| crystal | case | theory | remark | isotropic ⁴⁵Sc hyperfine coupling a [MHz] | axial ⁴⁵Sc hyperfine coupling b (A∥ = a + 2b) [MHz] |
|---|---|---|---|---|---|
| m-HfO₂ | Mg_Hf-Sc_Hf complex, charge 0, spin 1/2, about C1 symmetry, nucleus: Sc with 7 O at 2.10 to 2.28 Å, part of the defect, 2.28 Å from the atom with the most spin | HSE06 | transition-metal guests' couplings missed their lab check | -3.90 | 0.93 |